## 4H-silicon carbide, initial space group P63mc, form 1
non-SCC DFTB (tight binding) results
energy per atom referenced to the R3m structure: 2.17 meV per atom

## 4H-zinc sulphide
LDA results
energy per atom referenced to the R3m structure: 0.59 meV per atom